First-principles data

Calculations on Ru4Ge3C in R3 (+1.5% uniaxial strain along [0001]) with HSE06@PBE (remark: doubtful: the step to a band edge, which was taken from another method's bands, may not hold here) yield a theoretical smallest direct gap of 0.564 eV.
Calculations on Co1 Cu1 Pt1 in P3m1 (-0.8% biaxial strain in the (0001) plane) with DFT (PBEsol) yield a density of states within about 0.2 eV of the Fermi level of 0.896 states/eV per atom, a mean Fermi velocity of 3.797 10⁵ m/s, a spin polarisation near the Fermi level of -62.12 %, a largest spin moment on one atom of 1.749 μB, an energy relative to the unstrained cell of 2.502 meV/atom and a mean in-plane stress, positive in tension of -3.702 GPa.
With DFT (r2SCAN), we obtain for MgLa6Zn in P4/mmm a density of states within about 0.2 eV of the Fermi level of 1.141 states/eV per atom.
Calculations on SnGeTi2O8 in Pmmm (+1.6% uniaxial strain along [001], other dimensions held) with DFT (PBEsol) yield a mean distance to the nearest neighbour of 1.950 Å, a shortest distance from Ge to its first shell of neighbours of 1.921 Å and a longest distance from Ge to its first shell of neighbours of 1.978 Å.
With SevenNet-l3i5+D3(BJ) (machine-learned potential), we obtain for ordered InSe0.5S0.5 in R3m (remark: without LO-TO splitting) a highest zone-center phonon frequency of 263 cm-1.
With DFT (PBEsol), we obtain for ScCo4Al8 in I4/mmm (+1.6% biaxial strain in the (110) plane) a volume of 13.8 Å³/atom.
Calculations on ordered In0.75Ga0.25Te in I422 (+1.5% biaxial strain in the (001) plane) with DFT (PBE) yield a strain normal to the (001) plane of -0.657 %.
Calculations on Pb1 Se6 Sn2 Sr1 in P4/mmm (on the lattice of BaPbSn2Se6) with DFT (PBEsol) yield a density of states within about 0.2 eV of the Fermi level of 0.429 states/eV per atom.
Calculations on As1 Ga1 in F-43m (on the lattice of GaP) with DFT (PBE) yield a mean electron effective mass of 0.06 m_e. Experiment gives unstrained As1 Ga1 (zinc blende, F-43m) an electron mass of 0.067 m_e (0 K).
With hybrid DFT (HSE06), we obtain for delafossite CuInO2 a theoretical smallest direct gap of 2.416 eV.
With LAK, we obtain for IrPtGeSi in Pm (-1.5% biaxial strain in the (001) plane) a density of states within about 0.2 eV of the Fermi level of 0.136 states/eV per atom.
Calculations on Ni3 Ru5 in Pmm2 (-3.6% biaxial strain in the (001) plane) with DFT (PBEsol) yield a longest distance from Ni to its first shell of neighbours of 2.700 Å and a strain normal to the (001) plane of 3.500 %.
With DFT (r2SCAN), we obtain for ordered Sn0.125Si0.875 in P-43m a shear modulus (Hill average) of 60.18 GPa, a Young's modulus (Hill average) of 146.8 GPa, an elastic constant C11 of 148.7 GPa, an elastic constant C12 of 56.38 GPa and an elastic constant C44 of 71.89 GPa.
Calculations on Li5Sn2Ni5O12 in C2 with PBE+U yield a net magnetic moment of 0.38 μB/atom.
Calculations on Co1 Fe2 Ni1 in Pmma (+3% biaxial strain in the (010) plane) with SevenNet-l3i5 (machine-learned potential) yield a volume of 11.5 Å³/atom.
With GFN1-xTB (tight binding), we obtain for ordered Ge0.5Si2.5N4 in Pm (-2.25% uniaxial strain along [001], other dimensions held) an energy relative to the unstrained cell of 5.623 meV/atom and a uniaxial stress, positive in tension of -6.967 GPa.
With PET-MAD-S 1.6 (machine-learned potential), we obtain for Au1 Cl3 In2 in P-3m1 a volume of 27.9 Å³/atom.
Calculations on Al1 Ga1 In2 N4 in I-4 (+1.5% biaxial strain in the (001) plane) with PBE+D3 yield an energy relative to the unstrained cell of 3.435 meV/atom and a mean in-plane stress, positive in tension of 2.707 GPa.
With DFT (PBEsol), we obtain for Si3 Ti2 Zr3 in P63/mcm a formation energy of -0.92 eV/atom.
With WC, we obtain for tetragonal perovskite SrZrO3 (remark: doubtful: it includes the strain energy of another functional's geometry) an energy relative to the Pm-3m structure of -40.96 meV/atom.
With optB86b-vdW, we obtain for ordered Hf0.5Zr0.5O2 in R-3m a hole mass (harmonic mean over directions) of 0.719 m_e.
With rev-vdW-DF2, we obtain for WNbSe3Te in P3m1 a density of states within about 0.2 eV of the Fermi level of 0.514 states/eV per atom.
Calculations on Li4VF8 in P2 with DFT (r2SCAN) yield a largest spin moment on one atom of 0.970 μB.
Calculations on ordered GaAs0.25Sb0.75 in Amm2 (+0.5% uniaxial strain along [010]) with PBE+D4 yield a theoretical band gap of 0.00 eV. In the lab, unstrained GaAs0.25Sb0.75 (alloy, F-43m) shows a band gap of 0.68 eV (polycrystal, 300 K, optical).